First-principles data

Q: What does rev-vdW-DF2 give for SnPt2O6 in C2/m, No. 12?
A: The computed energy gap is 1.46 eV.

Task: estimate the SevenNet-l3i5 (machine-learned potential) result for the (11-20) surface of Ba4SiGe in R-3m (11.1 Å film).
Answer: specific surface energy 0.17 J/m²

Task: estimate the DFT (r2SCAN) result for the point defect Fe_Nb^{0} in barium ferroniobate in P4/mmm, No. 123 (supercell of 40 atoms) (remark: not the ground state).
Answer: average DOS within approximately ±0.4 eV of the Fermi level 0.043 states/eV per atom, spin polarization near the Fermi level 39.14 %, total spin moment per cell 23 Bohr magnetons and maximum site-projected spin moment 4.054 Bohr magnetons

Task: estimate the DFT (PBEsol) result for NiAs-type PtSn in P63/mmc.
Answer: computed energy gap 0.00 eV
Experiment gives PtSn (P63/mmc) a band gap of 0 eV (B8_1, a metal, no gap).

Task: estimate the hybrid DFT (HSE06) result for a (001)-oriented film of ZrIr2Si (approximately 10 Å thick, indexed in the unit cell of the ordered structure).
Answer: computed energy gap 0.00 eV

Q: What does DFT (r2SCAN) give for a neutral In vacancy (site 2 of 2) in In3Ga2N5 in Imm2 (30-atom cell)?
A: The total spin moment per cell is 3 Bohr magnetons and the maximum site-projected spin moment is 0.708 Bohr magnetons.

Task: estimate the hybrid DFT (HSE06) result for a (0 1 0)-oriented ScAsTe surface in Pnma, No. 62 (film 9.7 angstroms in thickness).
Answer: computed energy gap 0.00 eV

Q: What does r2SCAN+D3(BJ)-ATM give for a (10-11)-oriented Y4Ir2Pd surface in R-3m, No. 166 (film 4.1 angstroms in thickness)?
A: The average DOS within approximately ±0.2 eV of the Fermi level is 0.710 states/eV per atom.

Task: estimate the r2SCAN+rVV10 result for the point defect Pt_Mg in zinc-blende magnesium selenide (substitution level 1/27).
Answer: total spin moment per cell 2 Bohr magnetons and maximum site-projected spin moment 0.916 Bohr magnetons

Q: What does r2SCAN+D3(BJ) give for In7GaSe4S4 in P3m1, No. 156?
A: The unit cell dimension a is 3.908 angstrom and the c lattice constant is 33.12 angstrom.

Q: What does BLYP give for Fe4Pt3Ni5 in Pm, No. 6?
A: The average DOS within approximately ±0.4 eV of the Fermi level is 0.961 states/eV per atom, the spin polarization near the Fermi level is -51.34 % and the maximum site-projected spin moment is 2.820 Bohr magnetons.

Task: estimate the DFT (r2SCAN) result for Co7Pt3 in C2/m, No. 12 (remark: without LO-TO splitting).
Answer: top zone-centre optical mode 246 cm^-1

Q: What does DFT (LDA) give for a (1 1 0)-oriented Sr2MgZn surface in P4/mmm, No. 123 (film 11.0 angstroms in thickness)?
A: The computed energy gap is 0.00 eV.

Task: estimate the DFT (r2SCAN) result for a (100)-oriented film of HfWO4 (~10 Å slab cut parallel to {110} of the tetragonal parent structure, with Se occupying the outermost O sites).
Answer: average DOS within approximately ±0.2 eV of the Fermi level 0.520 states/eV per atom

Task: estimate the hybrid DFT (HSE06) result for a (0 1 0)-oriented SrCrMn2F8 surface in Cmmm, No. 65 (film 11.1 angstroms in thickness) (remark: not the ground state).
Answer: electron affinity (EA) 2.44 eV

Task: estimate the DFT (r2SCAN) result for the point defect Zr_Ti in geikielite (magnesium titanium trioxide) (substitution level 1/8).
Answer: computed widest DOS gap near the Fermi level EF 4.053 eV and computed E_LUMO − E_HOMO 4.053 eV
Measurements on undoped MgTiO3 (geikielite, R-3) find a band gap of 3.7 eV.

Task: estimate the M05 result for Ga substituting for In in InSeS in P21/c (1 in 8).
Answer: computed widest DOS gap near the Fermi level EF 3.058 eV and computed E_LUMO − E_HOMO 3.058 eV

Q: What does DFT (PBEsol) give for the point defect Mn_Ga^{0} in MnGaAl in P42/mmc, No. 131 (relative to the pure elements, supercell of 24 atoms)?
A: The E_form is 1.63 eV.

Task: estimate the SCAN+rVV10 result for HgB2SnO6 in R-3, No. 148.
Answer: electron band mass 0.43 m0

Q: What does DFT (r2SCAN) give for the point defect Te_Sb^{0} (next to 2 Se and 4 Te) in a sheet of Sb2SeTe2 (relative to the pure elements, supercell of 20 atoms)?
A: The E_form is 1.14 eV.

Task: estimate the MVS result for the point defect v_Pt^{0} (next to 6 Au and 6 Pt) in Pt5Au4 in I4/mmm, No. 139 (supercell of 27 atoms).
Answer: average DOS within approximately ±0.4 eV of the Fermi level 0.724 states/eV per atom

Task: estimate the r2SCAN+D3(BJ)-ATM result for the point defect v_Rh^{0} in a sheet of GeRhTe3 (relative to the pure elements, supercell of 30 atoms) (remark: doubtful: it includes the strain energy of another functional's geometry).
Answer: E_form 3.12 eV

Task: estimate the r2SCAN+D4 result for InGa3Se4 in P2/m, No. 10.
Answer: electron band mass 0.15 m0

Task: estimate the DFT (PBEsol) result for Ti3Ir4In in P4/mmm, No. 123.
Answer: average DOS within approximately ±0.4 eV of the Fermi level 0.645 states/eV per atom